trigonal Ba6NiAu (space group P-31c), strained +0.75% in shear between [1-100] and [0001] by HSE06 hybrid DFT → theoretical band gap 0.00 eV
triclinic C4H6N4O3S2 (space group P-1) by SevenNet-l3i5+D3(BJ) (machine-learned potential) → ΔEf -0.36 eV/atom
monoclinic GdY3Lu4O12 (space group Pm) by r2SCAN meta-GGA → ΔEf -3.79 eV/atom
monoclinic SnSb2O6 (space group C2/c), under biaxial strain of -1.6% in the (001) plane by DFT (PBEsol) → total energy per atom referenced to zero strain 4.954 meV per atom, avg. in-plane stress (+ = tension) -3.643 GPa
Fe2Co2Pd3 (space group R3m), +1.6% biaxial strain in the (0001) plane by DFT (PBEsol) → out-of-plane strain ε⊥ for the (0001) orientation -1.479 %
orthorhombic In2AlBN4 (space group Amm2) by PET-MAD-S 1.6 (machine-learned potential) → ΔEf -0.41 eV/atom
PdCo2Ge2 (space group P4/mbm) by DFT (PBEsol) → electronic density of states near the Fermi level (within about 0.2 eV) 0.582 states/eV per atom
tetragonal GeSc2Te4 (space group I-4) by r2SCAN meta-GGA → ΔEf -0.77 eV/atom
A7 P, under biaxial strain of -1% in the (0001) plane by r²SCAN+rVV10 → electronic density of states near the Fermi level (within about 0.2 eV) 0.157 states/eV per atom, ⟨vF⟩ 6.707 10⁵ m/s, total energy per atom referenced to zero strain 2.452 meV per atom, avg. in-plane stress (+ = tension) -2.288 GPa
monoclinic La4Bi3Te (space group P2/c) by r2SCAN meta-GGA → electronic density of states near the Fermi level (within about 0.4 eV) 0.352 states/eV per atom, energy relative to the I4/mmm ordering 1.237 meV per atom
monoclinic Pd3TaTeSe7 (space group Pm), same cell size and shape as Pt3TaTeSe7 by HSE06+D3(BJ) → theoretical band gap 0.00 eV
tetragonal Pb3MgS4 (space group P4/mmm) by MS-B86bl → electron band mass 0.17 mₑ
monoclinic C7H9N (space group C2/c), under 6 GPa by HSE06+D3 → a-axis length 11.65 Å, lattice parameter b 5.845 Å, lattice parameter c 8.459 Å, mass density 1.516 g/cm3, mean NN distance 1.133 Å, shortest N–neighbor distance in the first coordination shell 1.325 Å
hexagonal Ni3In, under 8 GPa by HSE06 hybrid DFT → net spin moment 0.41 Bohr magnetons per atom
orthorhombic Cu2BiSbS2Cl4 (space group Amm2) by PET-MAD-S 1.6 (machine-learned potential) → arithmetic mean of the Voigt and Reuss shear moduli 19.62 GPa, Hill-averaged Young's modulus 50.50 GPa, isotropic Poisson ratio (VRH) 0.287, polycrystalline longitudinal sound velocity 3.610 km/s, S-wave velocity of the polycrystalline material 1.972 km/s, Debye temperature derived from elastic moduli 234.2 K
monoclinic Ag3Rh3Cu6Al4 (space group Cm) by vdW-DF2 (remark: doubtful: it includes the strain energy of another functional's geometry) → ΔEf -0.16 eV/atom